Calculations on an atomically thin sheet of GeSb2SeTe3 (space group R3m) (1L) with rVV10 (remark: doubtful) yield an electron affinity (EA) of 4.22 eV.

With GGA-PBEsol, we obtain for a CHfNTa(11-20) slab (space group R3m) (d_slab = 7.9 Å) a γ_surf of 3.30 J/m^2.

Calculations on the (10-10) surface of wurtzite AlN (space group P63mc) (10.8 Å film) with PBE+D3(BJ) yield an ionization potential (IP) of 5.71 eV. In experiments on AlN (P63mc), the ionisation energy is 9.5 eV (air-exposed epitaxial film, unchanged after sputter and anneal, synchrotron ARUPS).

With RPBE, we obtain for a HfSiTe(100) slab (space group P4/nmm) (d_slab = 9.1 Å) an electronic DOS in a window of about ±0.2 eV centered on the Fermi energy of 0.547 states/eV per atom.